Compound	Case	Method	Remark	Result
amorphous indium gallium zinc oxide with an atomic ratio of In:Ga:Zn = 2:1:3	O atom (neighbours Zn at 2.04 Å (which has 5 O), In at 2.07 Å (4 O), In at 2.12 Å (5 O), Zn at 2.14 Å (5 O); 2.73 Å from the defect) at an O vacancy (charge 0; the missing O was bonded to 2 In and 1 Zn; nearest metals In at 1.7 Å, In at 2.2 Å, Zn at 2.4 Å, In at 3.0 Å and In at 3.1 Å), 1 eV smearing, energy calibration from the experimental ZnO peak position	r2SCAN with a full core hole	not checked against measurements; a learned potential made the glass	absolute height of the 1st of 3 peaks in the oxygen K-edge absorption spectrum 0.82 Mb; peak absorption cross section at the oxygen K edge (2nd peak out of 3) 0.74 Mb; σ$_{peak}$ (O K-edge XAS, peak 3 of 3) 0.51 Mb
amorphous organosilicate dielectric (SiCOH) averaging 0.33 methyl groups per silicon atom (simulated as Si$_{30}$C$_{10}$O$_{55}$H$_{30}$)	reaction Si-O + H2S → Si-SH + H-O of one molecule with one Si-O bond, before reaction, molecule next to a 1.62 Å scissile bond chosen as representative, where the attacked silicon has 4 O ligands and the leaving oxygen binds 2 Si at 137° to the bond	r2SCAN+rVV10	the glass is a bond-switching model	Bader effective charge of the Si being attacked 3.27 e; leaving O Bader charge -1.64 e; QTAIM charge of the molecule's S atom 0.08 e; transferred-H Bader charge -0.02 e
homogeneous gas reaction in which MoCl$_{4}$ and Al(C$_{2}$H$_{5}$)$_{3}$ swap ligands to yield Mo(C$_{2}$H$_{5}$)Cl$_{3}$ and Al(C$_{2}$H$_{5}$)$_{2}$Cl	-	r2SCAN-D4//ωB97X-D3(BJ) (ωB97X-V for some structures)	not checked against measurements; a far lower saddle may exist	relative enthalpy of the triplet transition state for step 2 of 2 at 298 K (separated reactants = 0) -103.3 kJ mol⁻¹
Nb_2 on single-layer MoSe$_{2}$	-	r2SCAN+rVV10	this method missed its lab check; reactions weren't searched for, so a lower one may exist	ΔE (surface-bond-breaking vs lowest-energy intact configuration) -3.77 eV